Q: What does r2SCAN+rVV10 give for a slab model of the orthorhombic Pca21 HfO2 (001) surface (free-standing, 6 cation layers) (polar axis c, at -3% biaxial strain, bare, faces named by its polarization as cut) (remark: not checked against measurements; the film left that phase as it relaxed, and what it became depends on the search)?
A: The effective coordination number (ECN) in cation layer 1, counting from the positively polarised face is 5.0, the effective coordination number (ECN) in cation layer 2, counting from the positively polarised face is 6.4, the effective coordination number (ECN) in cation layer 3, counting from the positively polarised face is 6.4, the effective coordination number (ECN) in cation layer 4, counting from the positively polarised face is 6.7, the effective coordination number (ECN) in cation layer 5, counting from the positively polarised face is 6.4 and the effective coordination number (ECN) in cation layer 6, counting from the positively polarised face is 4.9.

Q: What does r2SCAN+rVV10 give for a free-standing (100) film of 6 cation layers cut from rutile (P42/mnm) SnO2 (2×1 cell, with 2 × (O replaced by NH) on each face per 30 Å² cell) (remark: not checked against measurements; sensitive to the arrangement of H)?
A: The effective coordination number in cation layer 1, counted from the surface with the higher vacuum level is 4.9, the effective coordination number in cation layer 2, counted from the surface with the higher vacuum level is 6.0, the effective coordination number in cation layer 3, counted from the surface with the higher vacuum level is 6.0, the effective coordination number in cation layer 4, counted from the surface with the higher vacuum level is 6.0, the effective coordination number in cation layer 5, counted from the surface with the higher vacuum level is 6.0 and the effective coordination number in cation layer 6, counted from the surface with the higher vacuum level is 4.9.

Q: What does r2SCAN+rVV10 give for a suspended 6-cation-layer-thick TiO2 membrane cut parallel to the (112) plane of anatase (I41/amd) (in-plane lattice relaxed, with areas as cut, bare) (remark: not checked against measurements)?
A: The effective coordination number in cation layer 1 from the surface, averaged over both faces is 4.2, the effective coordination number in cation layer 2 from the surface, averaged over both faces is 5.9 and the effective coordination number in cation layer 3 from the surface, averaged over both faces is 5.9.

Task: estimate the r2SCAN+rVV10 result for a free-standing (-101) film of 8 cation layers cut from monoclinic (P21/c) Hf0.5Zr0.5O2 (Hf and Zr in alternate planes, with 1 × (3 O replaced by 2 N) on each face per 35 Å² cell) (remark: not checked against measurements).
Answer: effective coordination number in cation layer 1 from the surface, averaged over both faces 4.9, effective coordination number in cation layer 2 from the surface, averaged over both faces 6.3, effective coordination number in cation layer 3 from the surface, averaged over both faces 6.8 and effective coordination number in cation layer 4 from the surface, averaged over both faces 6.8